Calculated properties

| formula | space group | case | theory | phonon frequency below which 50% of the heat is carried [cm^-1] | phonon frequency below which 90% of the heat is carried [cm^-1] |
|---|---|---|---|---|---|
| ScSbSe3 | P21/m | at 600 K | r²SCAN+rVV10 | 32 | 90 |
| RbScO2 | P63/mmc | for T = 300 K | r2SCAN meta-GGA | 91 | 257 |